Calculated properties

r2SCAN run on bixbyite In2O3, defect pair of a Mo substitutional on In and a Si substitutional on In (MoIn–SiIn), charge +2, C1 symmetry, local vibrational mode: the 4th highest of 4 found about its light atoms (remark: its lab check passed, but had no case like this) finished: ν_harm = 694 cm⁻¹, ω_harm (defect ²⁸Si → ³⁰Si) = 689 cm⁻¹
HSE06 at r²SCAN's lattice run on w-AlN, defect pair of a B substitutional on Al and a Ca substitutional on Al (BAl–CaAl), charge 0, Cs symmetry, local vibrational mode: the 2nd highest of 2 (remark: may lie within the host's longitudinal optical band) finished: ν_harm = 960 cm⁻¹
rev-vdW-DF2 run on hydroxylated monoclinic HfO2(001), with 7.6 bridging OH per nm², band of the Hf-O stretch of O bonded to Hf and Mo (mixed with the antisymmetric Hf-O stretch of OH bonded to two Hf; one mode per cell) at the reacting site after the step O-H* + MoO2Cl2 → O-MoO2Cl* + HCl, 1.1 nm² cell (remark: such values missed their lab check in r2SCAN+rVV10; the product may have lower forms; less sure, as it couples to atoms that were held) finished: ν̃_harm = 406 cm⁻¹
rev-vdW-DF2 run on otherwise chlorine-saturated 2×1 germanium (001) surface, band of the symmetric Si-H stretch of SiH3 bonded to Ge (one mode per cell) at the reacting site after the step SiH4(g) → SiH3* + H* (at the two atoms of one dimer (bare Ge and bare Ge)), 2.6 nm² per periodic cell (remark: the product may have lower forms) finished: ν̃_harm = 2155 cm⁻¹
rev-vdW-DF2 run on bare Ir(111), band of the symmetric Pt-C stretch of CH3 bonded to Pt (one mode per cell) at the reacting site after the step Pt(MeCp)Me3 → C9H15Pt* + H* (Pt(MeCp)Me3 dissociates at a C-H bond of the ring's methyl), 1.0 nm² cell (remark: such values missed their lab check in r2SCAN+rVV10; the product may have lower forms) finished: ν̃_harm = 546 cm⁻¹
r²SCAN+rVV10 run on α-cristobalite SiO2(101) with 4.9 single silanols per nm², band of the bend of OH bonded to Si (mixed with the motion of the slab's own bonds; Si-O stretch of OH bonded to Si; the lower in wavenumber of 2 such; 2 modes per cell) at the reacting site after the step O-H* + HfCl4 → O-HfCl3* + HCl, 1.6 nm² cell (remark: such values missed their lab check in r2SCAN+rVV10; the product may have lower forms; less sure, as it couples to atoms that were held) finished: intensity-weighted band centre (harmonic) = 863 cm⁻¹
rev-vdW-DF2 run on β-phase Si3N4 (0001) surface with areal densities of 6.0 NH2/nm² and 6.0 NH/nm², band of the N-H stretch of weakly hydrogen-bonded NH bonded to two Si (one mode per cell) at the reacting site before the step N-H* + N-HfCl3* → (N)2HfCl2* + HCl (earlier: HfCl4 binds at N-H and loses Cl as HCl), 1.5 nm² per periodic cell (remark: such values missed their lab check in r2SCAN+rVV10) finished: ν̃_harm = 3389 cm⁻¹
PBEsol run on Si(100)-(2×1), with one OH and one H on each dimer, and every OH on the same side of the row, band of the Mo-Cl stretch of Cl bonded to Mo (mixed with the skeletal bend at Mo bonded to Cl and three O; one mode per cell) at the reacting site before the step O-H* + O-MoO2Cl* → (O)2MoO2* + HCl (earlier: MoO2Cl2 binds at O-H and loses Cl as HCl), 1.2 nm² cell (remark: another conformer than in r2SCAN+rVV10) finished: ν̃_harm = 441 cm⁻¹
rev-vdW-DF2 run on bare Mo(110), band of the C-H stretch of CH3 bonded to two Mo and Pt (the 2nd highest in wavenumber of 3 such; one mode per cell) at the reacting site after the step Pt(MeCp)Me3 → Pt(MeCp)Me2* + Me*, 1.1 nm² cell (remark: such values missed their lab check in r2SCAN+rVV10; other bonds also changed, which the equation doesn't show; the product may have lower forms) finished: ν̃_harm = 2831 cm⁻¹
rev-vdW-DF2 run on Ru(0001) with 0.25 ML of O in hcp hollows, (2×2), band of the rock of CH3 bonded to N (mixed with the antisymmetric N-C stretch of CH3 bonded to N; the 2nd highest in wavenumber of 3 such; 2 modes per cell) at the reacting site after the step SiMe3(NMe2) → SiMe3* + NMe2*, 1.0 nm² per periodic cell (remark: such values missed their lab check in r2SCAN+rVV10; the product may have lower forms) finished: intensity-weighted band centre (harmonic) = 1100 cm⁻¹
RPBE run on molybdenite (MoS2) (P63/mmc), defect pair of a N substitutional on S and a P substitutional on S (NS–PS), 2H polytype, at the measured lattice, charge 0, C3v symmetry, local vibrational mode: the 2nd highest of 2 (remark: the structure may be metastable in r2SCAN) finished: ν_harm = 505 cm⁻¹
r²SCAN+rVV10 run on pristine α-Al2O3(0001), gain peak (mostly the C-H stretch of CH3 bonded to N; the lower in wavenumber of 2 such) in the infrared difference spectrum (after less before, reacting groups only, field normal to the surface, 20 cm-1 line width) of the step SiMe2(NMe2)2 → SiMe2(NMe2)* + NMe2*, 1.4 nm² per periodic cell (remark: such values missed their lab check in r2SCAN+rVV10; other bonds also changed, which the equation doesn't show; the product may have lower forms) finished: ν̃_harm = 2899 cm⁻¹
rev-vdW-DF2 run on uncovered (111) face of aluminum, band of the Mo-O stretch of O bonded to Al and Mo (one mode per cell) at the reacting site after the step MoO2Cl2 → MoOCl2* + O*, 1.1 nm² per periodic cell (remark: such values missed their lab check in r2SCAN+rVV10; the product may have lower forms) finished: ν̃_harm = 682 cm⁻¹
r²SCAN+rVV10 run on pristine hexagonal La2O3(0001), band of the rock of CH3 bonded to Si (the higher in wavenumber of 2 such; 2 modes per cell) at the reacting site after the step SiMe3(NMe2) → SiMe3* + NMe2*, 1.2 nm² per periodic cell (remark: such values missed their lab check in r2SCAN+rVV10; the product may have lower forms) finished: intensity-weighted band centre (harmonic) = 850 cm⁻¹, harmonic frequency ω of the deuterated analog (D for H) = 734 cm⁻¹
HSE06 at r²SCAN's lattice run on hexagonal GaN, defect pair of a P substitutional on N and interstitial N (P_N–N_i), charge -1, C1 symmetry, local vibrational mode: the highest of 3 found about its light atoms, shared by the defect's P and N finished: ν_harm = 961 cm⁻¹
RPBE at r²SCAN's lattice run on zinc-blende GaAs, defect pair of a Si substitutional on As and Li at an interstitial site (Si_As–Li_i), charge 0, C3v symmetry, local vibrational mode: the 3rd highest of 4, shared by the defect's Si and Li, 2-fold degenerate finished: harmonic frequency calculated in the 64-atom host supercell with one k-point = 357 cm⁻¹
HSE06 at r²SCAN's lattice run on wurtzite ZnO (P63mc), defect pair of a Si substitutional on Zn and a Zn vacancy (SiZn–VZn), charge 0, C1 symmetry, local vibrational mode: the highest of 5 found about its light atoms, mainly a stretch of O-Si (remark: its lab check passed, but had no case like this; further local modes may be missing) finished: ν_harm = 950 cm⁻¹
rev-vdW-DF2 run on amorphous InGaZnO4 surface model (OH coverage = 6.9 nm⁻²), band of the Mo-O stretch of O bonded to Mo (the lower in wavenumber of 2 such; one mode per cell) at the reacting site after the step O-H* + O-MoO2Cl* → (O)2MoO2* + HCl (earlier: MoO2Cl2 binds at O-H and loses Cl as HCl), 1.2 nm² per periodic cell (remark: such values missed their lab check in r2SCAN+rVV10; one small patch, and a learned potential made the glass; the product may have lower forms) finished: ν̃_harm = 895 cm⁻¹
RPBE at r²SCAN's lattice run on zinc-blende AlAs (F-43m), defect pair of an O substitutional on As and an O substitutional on As (OAs–OAs), charge +2, C2v symmetry, local vibrational mode: the highest of 10 found about its light atoms, shared by the defect's O and O (remark: further local modes may be missing) finished: harmonic frequency calculated in the 64-atom host supercell with one k-point = 488 cm⁻¹